Simulation summary

WReO6 (space group P4/mmm, no. 123), neutral O vacancy (V_{O}) (next to 1 Re and 1 W), 32-site supercell, all Δμ = 0 relative to the elemental phases by DFT (PBE) => energy of formation 3.24 eV
CdCrSe2 (space group R3m), (11-20) surface, 8.3 Å film by DFT (PBEsol) => γ_surf 0.33 J m-2
GeSi3O8 (space group P2/m) by DFT (PBEsol) => computed largest energy gap near the Fermi level 3.485 eV, computed HOMO-LUMO energy gap ΔE_HL 3.485 eV
CsRbPb2Sn2O7 (space group P3, no. 143), neutral Sn interstitial (Sn_{i}), simulation box of 26 atoms by HSE06@PBE => computed largest energy gap near the Fermi level 1.667 eV, computed HOMO-LUMO energy gap ΔE_HL 1.667 eV
TaWMo2Se8 (space group Pmm2, no. 25), neutral Mo vacancy (V_{Mo}) (site 2 of 2), 24-site supercell, all Δμ = 0 relative to the elemental phases by rVV10 (remark: doubtful: it includes the strain energy of another functional's geometry) => energy of formation 4.41 eV
Ti2CN (space group P-3m1, no. 164), (10-10) facet, 10.4-Å-thick slab by DFT (r2SCAN) => workfunction 2.93 eV
β-Ge3N4 (space group P63/m, no. 176), neutral N vacancy (V_{N}) (site 2 of 2), simulation box of 28 atoms by DFT (PBEsol) (remark: doubtful) => total magnetic moment per cell 0.389 μB, largest local spin magnetic moment μ_spin 0.024 μB
Si3Ge (space group P-4m2) by WC (remark: doubtful: it includes the strain energy of another functional's geometry) => mixing energy relative to Si and Ge in the Fd-3m structure 10.02 meV/atom
Ca3AsBr3 (space group Pm-3m) by DFT (r2SCAN) => longitudinal wave velocity of the polycrystalline aggregate 4.561 km/s, transverse wave speed c_T in a polycrystalline solid 2.713 km/s, Θ_D (elastic) 288.5 K
NbW (space group Cmmm, no. 65), (010) facet, 6.7-Å-thick slab by DFT (PBE) => workfunction 4.68 eV
RhCo (space group R-3m, no. 166) by DFT (PBEsol) => atomic volume 12.3 Å^3/atom
β-cristobalite SiO2 (space group I-42d, no. 122) by DFT (PBE) => a-axis length 5.042 angstrom, unit-cell parameter c 7.383 angstrom, calculated density 2.127 g/cm³, mean nearest-neighbour (NN) spacing 1.626 angstrom, minimum nearest-neighbour distance 1.626 angstrom [measured: a = 5.07, c = 7.17 Å (β-cristobalite); SiO2 (phase not stated): density 2.65 g/cm³ (crystalline)]
SnPtS2Se2, 2D sheet by DFT (PBEsol) (remark: doubtful: the average over energy may be far from the value at the Fermi level itself, and can even change the other way) => mean density of states in a window of roughly ±0.4 eV centred on E_F 0.012 states/eV per atom
ordered InTe0.5S0.5, 2D sheet by LAK => computed electronic band gap 1.97 eV
ThGeSe (space group I4/mmm, no. 139) by PET-OMat-S (machine-learned potential) => stiffness matrix element C44 54.16 GPa, Voigt-Reuss-Hill Poisson ratio ν_VRH 0.236
ordered WVS2.5Te1.5 (space group Cm, no. 8) by r2SCAN+D3(BJ) => mean bond length at the V site for 4-fold coordination 2.355 angstrom